Crystal	Space group	Functional	Result
Al2 Ga2 Hf1 Sc3	C2/m, monoclinic	GGA-PBE	mean distance from Sc to its 12 nearest neighbours 3.000 Å; mean distance from Hf to its 12 nearest neighbours 3.000 Å
MgSc	C2/m	GGA-PBEsol	mean distance from Sc to its 12 nearest neighbours 3.197 Å; mean distance from Mg to its 12 nearest neighbours 3.193 Å